Calculated properties

Q: What does DFT (r2SCAN) give for the (001) surface of NbV5C3 [C2/m]?
A: The surface formation energy is 2.75 J/m2.

Task: estimate the DFT (r2SCAN) result for GeLa3Li3Ni2 [P-62m, no. 189].
Answer: theoretical bandgap 0.00 eV

Task: estimate the DFT (r2SCAN) result for CuHg7Ta24Ti8 [P4mm, no. 99].
Answer: cell volume per atom 18.0 Å3/atom

Q: What does DFT (r2SCAN) give for C2NTl2Zr4 [R-3m, no. 166]?
A: The theoretical bandgap is 0.00 eV.